compound, case, theory, remark, minimum Ir–Ir bond length [Å], longest Ir–Ir bond length [Å], d(Ir–B_ads) [Å]
bare Ir(111) surface, "surface Ir atom (bonded to 9 Ir, and to B of the adsorbate; 0.1 Å above the adsorbate-free surface's top heavy atom) beside intact adsorbed BCl3, adsorbed at an areal density of 0.98/nm²", r2SCAN+rVV10, "at best metastable, as a reacted form is lower", 2.70, 2.77, 2.12